We ran M08-SO on Ba2CaB2S6 in C2/m and found that its computed E_g is 5.03 eV. We ran r2SCAN+SOC on the neutral point defect H_i in ordered V3W0.5Mo0.5 in Amm2 (32-atom supercell, referenced to the pure elements) (remark: doubtful: it includes the strain energy of another functional's geometry) and found that its formation energy is -0.23 eV. We ran GGA-PBEsol on BaVN3 in Cmcm and found that its computed E_g is 0.00 eV. When the point defect Mn_Mg (next to 12 Mg) in Mg7Au in Fm-3m (sublattice concentration 1/56) is calculated with r²SCAN, the DOS spin polarization near E_F is -0.06 % and the highest spin magnetic moment among all atomic sites is 4.093 μ_B. We ran HSE on the point defect As_Si (site 1 of 6) in GeSi6C in Pmm2 (sublattice concentration 1/48) and found that its N(E) within ~0.4 eV of E_F is 0.077 states/eV per atom. We ran DD-RSH-CAM on CaGa2O4 in Fd-3m and found that its computed widest DOS gap near the Fermi level E_F is 6.146 eV and its computed gap between the highest occupied and lowest unoccupied levels is 6.146 eV. When a Pd3S2(10-11) slab in R32 (film 4.4 angstroms in thickness) is calculated with r²SCAN, the mean NN distance is 2.375 Å, the separation of the film's two opposite outermost atomic planes is 2.220 Å and the closest atom–atom distance is 2.370 Å. We ran GGA-PBEsol on the point defect Fe_Mn in Mg5MnS6 in C2/m (sublattice concentration 1/4) and found that its net magnetic moment of the simulation cell (spin only) is 19 μ_B and its highest spin magnetic moment among all atomic sites is 4.323 μ_B. When the neutral point defect V_S (site 4 of 7) in Hf3ZrS7Se in Pm (24-atom supercell, referenced to the pure elements) is calculated with MACE-MPA-0+D3(BJ) (machine-learned potential), the formation energy is 3.83 eV. When the point defect Ag_W in 2H-WS2 (sublattice concentration 1/8) is calculated with rMS-RPBEl (remark: doubtful: the moment doesn't fit the electron count, so bands are partly filled on this k-mesh), the net magnetic moment of the simulation cell (spin only) is 0.539 μ_B and the highest spin magnetic moment among all atomic sites is 0.076 μ_B. We ran HSE on Ti2WMoC4 in R3m (remark: doubtful: it includes the strain energy of another functional's geometry) and found that its formation energy from the elements is -0.46 eV atom⁻¹. When the neutral point defect V_S (site 3 of 3) in Ge8S3Se4Te in Pm (supercell size: 32 atoms) is calculated with r2SCAN+rVV10, the mean radial shift ⟨Δr⟩ of the defect's first neighbours (negative if inward) is -0.123 Å and the displacement d_max of the most displaced host atom is 0.747 Å. We ran GGA-PBEsol on the (110) surface of Hf4VN4 in I4/m (14.6 Å film) and found that its N(E) within ~0.2 eV of E_F is 0.459 states/eV per atom. When Cd6Se5Te in P31m is calculated with r²SCAN, the length of lattice vector a is 7.604 Å, the unit cell dimension c is 7.169 Å, the theoretical density is 5.537 g/cc, the mean NN distance is 2.672 Å and the closest atom–atom distance is 2.649 Å. When a 2D sheet of HfTi2Te6 in P-31m (4-layer) is calculated with SCAN+rVV10, the N(E) within ~0.2 eV of E_F is 0.385 states/eV per atom. When HfTiZr8In2 in C2/m is calculated with PET-OMat-S (machine-learned potential), the formation energy from the elements is -0.11 eV atom⁻¹. When the neutral point defect Co_Y (next to 8 Ni) in Y3CoNi2 in P4/mmm (supercell size: 24 atoms) is calculated with BEEF-vdW (remark: doubtful), the DOS spin polarization near E_F is -11.40 %, the net magnetic moment of the simulation cell (spin only) is 3.131 μ_B and the highest spin magnetic moment among all atomic sites is 1.318 μ_B. We ran r²SCAN on Zr2Ti3VC6 in P4/mmm and found that its N(E) within ~0.4 eV of E_F is 0.262 states/eV per atom. We ran r2SCAN+SOC on the (110) surface of Y5Bi4S in I4/m (20.4 Å film) and found that its computed E_g is 0.00 eV. When the point defect B_C (site 5 of 8) in Zr3Si5C8 in P3m1 (sublattice concentration 1/24) is calculated with HSEsol, the computed widest DOS gap near the Fermi level E_F is 1.239 eV, the computed gap between the highest occupied and lowest unoccupied levels is 1.239 eV, the net magnetic moment of the simulation cell (spin only) is 1 μ_B and the highest spin magnetic moment among all atomic sites is 0.332 μ_B. We ran r²SCAN on the neutral point defect V_Cu (site 1 of 3) in PtCu6 in R-3m (supercell size: 28 atoms) and found that its mean radial shift ⟨Δr⟩ of the defect's first neighbours (negative if inward) is -0.047 Å and its displacement d_max of the most displaced host atom is 0.204 Å. When the neutral point defect V_Ta (next to 8 Ta) in Ti2Ta5 in I4/mmm (35-atom supercell, Ta-rich conditions) is calculated with r²SCAN, the formation energy is 2.94 eV. When an AuSn2Sb(11-20) slab in R-3m (film 8.4 angstroms in thickness) is calculated with r²SCAN, the mean NN distance is 2.830 Å, the separation of the film's two opposite outermost atomic planes is 6.788 Å and the closest atom–atom distance is 2.786 Å. We ran HSE on an Y3RhPd2InSn2(110) slab in Amm2 (film 7.1 angstroms in thickness) (remark: doubtful: it includes the strain energy of another functional's geometry) and found that its surface energy γ is 1.39 J/m². We ran GGA-PBEsol on the point defect N_C (next to 6 Ti) in Ti3TaGa2C2 in P3m1 (sublattice concentration 1/8) and found that its substitution energy E_sub is -2.24 eV. When the point defect Te_P in a sheet of LiAlP2S6 (sublattice concentration 1/8) is calculated with MS0, the electron affinity (EA) is 4.95 eV. We ran LDA on the point defect Co_Si (site 3 of 4) in ordered Si0.5Ge0.5 in R3 (sublattice concentration 1/24) (remark: doubtful: the moment doesn't fit the electron count, so bands are partly filled on this k-mesh) and found that its net magnetic moment of the simulation cell (spin only) is 0.750 μ_B and its highest spin magnetic moment among all atomic sites is 0.591 μ_B. We ran PET-OMat-S (machine-learned potential) on VZnHgGa in Pmmm and found that its Debye characteristic temperature from elastic data is 271.2 K. We ran LDA on the point defect Mn_Cr (site 2 of 2) in CrTiTaC3 in Cm (sublattice concentration 1/4) (remark: doubtful: it includes the strain energy of another functional's geometry) and found that its substitution energy E_sub is 0.10 eV. When Cl substituting for S (site 2 of 4) in NbW3S4Te4 in Pm (1 in 8) is calculated with rVV10, the N(E) within ~0.4 eV of E_F is 0.353 states/eV per atom. When the (100) surface of Ca6AuAg in I4/mmm (13.0 Å film) is calculated with optB88-vdW, the E_vac − E_F is 2.94 eV. When a Sc4PdNi3(10-10) slab in R-3m (film 5.2 angstroms in thickness) is calculated with HSEsol, the computed E_g is 0.00 eV.